Computed values

| Compound | Space group | Method | Onset of direct absorption at 1 per μm [eV] | Calculated onset above band gap [eV] | Onset of direct absorption at 10 per μm [eV] | Direct absorption at 589 nm [per μm] | Efficiency of an ideal solar cell 0.5 μm thick by direct absorption [%] |
|---|---|---|---|---|---|---|---|
| orthorhombic KGdZnS3 | Cmcm | r2SCAN+rVV10 shifted to the HSE06 gap | 3.75 | 0.17 | 4.00 | 0.00 | 0.4 |
| monoclinic Rb2S2O3·H2O | C2/m | r2SCAN shifted to the HSE06 gap | 5.04 | 0.23 | 5.67 | 0.00 | 0.0 |
| tetragonal LiBiNiF6 | P4_2nm | r2SCAN+U shifted to the HSE06 gap | 5.84 | 0.06 | 6.01 | 0.00 | 0.0 |
| TlHgCrF6 | P312 | r2SCAN+U shifted to the HSE06 gap | 4.26 | 0.29 | 4.43 | 0.00 | 0.0 |
| tetragonal ordered Ba0.5Sr0.5MgF4 | I-4 | r2SCAN shifted to the HSE06 gap | 8.99 | 0.09 | 9.57 | 0.00 | 0.0 |
| K2(H6TeO6)(SeO4) | C2/c | r2SCAN shifted to the HSE06 gap | 6.05 | 0.34 | 6.87 | 0.00 | 0.0 |
| BaPa2O6 | P-3m1 | r2SCAN shifted to the HSE06 gap | 5.03 | 0.13 | 5.09 | 0.00 | 0.0 |
| triclinic C8H10CuN6S2 | P-1 | r2SCAN+rVV10 shifted to the HSE06 gap | 3.39 | 0.01 | 3.66 | 0.00 | 1.6 |